Calculated properties

fluorite-type Ga2Pt (space group Fm-3m), (001) biaxial strain, ε = +0.8% / r2SCAN / lowest optical phonon at the zone centre (negative if imaginary) 161.5 cm⁻¹
CoPZr (space group F-43m) / TASK (remark: doubtful) / mean electron mass 2.40 m_e
Li2NbO6Sb (space group R3), keeping the Li2NbBiO6 lattice / PBE0@PBE / calculated band gap 5.17 eV
Cd4SeTe3 (space group P-43m), +5.4% [001]/[110] shear strain / PBEsol / mean distance to the nearest neighbour 2.715 Å / shortest distance from Cd to its first shell of neighbours 2.667 Å / longest distance from Cd to its first shell of neighbours 2.820 Å